Task: estimate the r²SCAN result for Ir migration by the vacancy mechanism in NiSi [Pnma] (on Ni's site, paired with a vacancy of Ni, axes b < a < c).
Answer: Bader charge on Ir in the most stable configuration -1.93 e, μ(Ir) in the lowest-energy state 0 μB, defect-induced volume change upon relaxation, lowest-energy state 1.6 Å^3, nearest iridium-silicon separation in the lowest-energy state 2.34 Å and nearest iridium-nickel separation in the lowest-energy state 2.66 Å

Q: What does r²SCAN give for iridium replacing tantalum in hexagonal TaN [P-6m2, no. 187]?
A: The Bader charge on Ir is 0.21 e, the local magnetic moment on Ir is 0 μB, the relaxation volume ΔV_rel is 0.7 Å^3, the closest Ir-N contact is 2.17 Å and the closest Ir-Ta contact is 2.66 Å.

Q: What does r²SCAN give for Ir_i in amorphous Hf2Si2O5N2 (charge: 0, configurational average over supercells) (remark: a learned potential made the glass)?
A: The Bader charge of Ir at the start of migration is -0.20 e, the net spin moment at the start of migration is 1 μB, the shortest interatomic distance to Ir in the initial state of migration is 2.07 Å and the network deformation energy of the glass in the initial configuration of the diffusion hop is 2.23 eV.

Task: estimate the r²SCAN on r²SCAN+rVV10 geometries result for a surface Ir atom (bonded to 9 Ir, and to Br and Ti of the adsorbate; 0.1 Å above the adsorbate-free surface's top heavy atom; one of 3 alike) beside intact adsorbed TiBr4 on bare Ir(111) (coverage 0.98 per nm²).
Answer: Bader effective charge of iridium in the ground state 0.01 e, Ir Bader charge (core-hole state, incl. hole charge) -0.14 e and spread of initial-state Ir 4f7/2 binding-energy shifts over like sites (maximum minus minimum) 0.07 eV

Q: What does r²SCAN give for an isolated Ir atom dissolved in borosilicate glass (B/Si = 4/15) (in the +3 charge state, mean over the most stable site of each cell) (remark: the glass is a bond-switching model)?
A: The Bader charge of Ir is 1.46 e and the total magnetization is 0.0 μB.

Task: estimate the r²SCAN result for diffusion of interstitial iridium in cubic TiC [Fm-3m, no. 225].
Answer: QTAIM (Bader) net atomic charge of Ir at the saddle point -0.19 e, magnetic moment of Ir at the transition state 0 μB, defect relaxation volume in the saddle-point configuration 24.3 Å^3, minimum Ir-C distance at the transition state 1.85 Å and minimum Ir-Ti distance at the transition state 2.27 Å

Q: What does r²SCAN give for Ir_i in amorphous In2O3 (charge: -1, configurational average over supercells) (remark: a learned potential made the glass)?
A: The Bader charge of Ir at the start of migration is 0.47 e, the net spin moment at the start of migration is 0.0 μB, the shortest interatomic distance to Ir in the initial state of migration is 2.00 Å and the network deformation energy of the glass in the initial configuration of the diffusion hop is 2.37 eV.

Task: estimate the r²SCAN result for interstitial Ir in amorphous BN with sp²-hybridized bonding (charge: +1, configurational average over supercells) (remark: the glass is a bond-switching model).
Answer: Ir Bader charge, transition-state configuration of migration 0.24 e, net spin moment at the migration saddle point 0.0 μB, nearest-neighbor distance of Ir at the transition state of migration 2.02 Å and deformation energy of the glass at the diffusion transition state 0.06 eV